| crystal | symmetry | method | remark | energy of formation [eV per atom] |
|---|---|---|---|---|
| TaSn3S4Te4 | Pm | optPBE-vdW | doubtful: it includes the strain energy of another functional's geometry | -0.31 |
| ScCr2AlO6 | R3 | r2SCAN | - | -2.97 |
| ZrCu2Ga | P63/mmc | PBEsol | - | -0.36 |
| VCoGe2 | P4/nmm | r2SCAN | - | -0.08 |
| Ni3Co7 | C2/m | PBEsol | - | 0.00 |
| Zr3Ga4 | Immm | PBEsol | - | -0.64 |
| Ca2ZrPdO6 | Fm-3m | MACE-MPA-0 (machine-learned potential) | - | -2.37 |
| Ta4ZrC4 | I4/m | N12 | - | -0.76 |
| Ru3PtNi2 | P3m1 | LDA | - | 0.07 |
| CsBiF4 | C2 | SCAN+rVV10 | doubtful: it includes the strain energy of another functional's geometry | -2.70 |
| AlAuB4 | P6/mmm | HSE06 | - | 0.26 |
| LaZrNO2 | Pmma | MACE-MPA-0 (machine-learned potential) | - | -2.71 |
| Cd8Ge | I4/mmm | PBEsol | - | 0.05 |
| ZrSnS4 | Imm2 | optPBE-vdW | - | -1.12 |
| Zn4MnSe4Te | I-4 | r2SCAN | - | -0.80 |
| Mo2Ag2CoAl3 | P4mm | PET-OMat-S (machine-learned potential) | - | 0.10 |